Simulation summary

diamond cubic Si (space group Fd-3m), Al on Si's site next to interstitial Ni, charge -1, atom: Ni with 5 Si at 2.28 to 2.37 Å and 1 Al at 2.39 Å, part of the defect / HSE06 ΔSCF on r2SCAN geometries (remark: such values missed their lab check, which had only other elements; one k-point can split like atoms by about 0.3 eV) / Ni 2p core-level shift with respect to the nickel interstitial in the 0 charge state: -0.53 eV